{"compound": "SiO2(101) (α-cristobalite, 4.9 single silanols/nm²)", "system": "band of the torsion of OH bonded to Sn (one mode per cell) at the reacting site before the step Sn-O-H* + HfCl4 → Sn-O-HfCl3* + HCl (earlier: SnCl4 binds at O-H and loses Cl as HCl, then H2O replaces the grafted group's Cl with OH, releasing HCl (three times)), in-plane cell area of 1.6 nm²", "method": "rev-vdW-DF2", "remark": "not checked against measurements; less sure, as it couples to atoms that were held", "IR intensity per cell with the field normal to the surface [km/mol]": 0.1}